{"compound": "Ir(CH2CHCH2)2(CH2CHCH) on Ir(211)", "method": "rev-vdW-DF2", "remark": "some starts fell apart, so it may be short-lived", "shortest iridium-iridium bond from adsorbate to surface [Å]": 2.64, "smallest bond length between C of the adsorbate and Ir of the surface [Å]": 2.10, "d_max(Ir-C) within the adsorbate [Å]": 2.15, "largest C-C bond length inside the adsorbate [Å]": 1.49}